cubic Y₂O₃, diffusion of the Cl_O-V_O complex, path: the lowest for long-range travel, charge +3 by DFT (PBEsol) (remark: not checked against measurements) → barrier height for migration 1.68 eV
rutile TiO₂ with 2 Y_Ti and 1 V_O per 8-f.u. cell, (101) epilayer commensurately strained on MoO₂, most stable atomic arrangement identified, sp. gr. P1, crystallographic axes of ideal rutile by PBEsol on r2SCAN+rVV10 geometries (remark: not checked against measurements) → a-axis Born effective charge averaged over the O atoms -2.53 e, average Born effective charge of O along the b axis -2.66 e, average Born effective charge of O along the c axis -2.99 e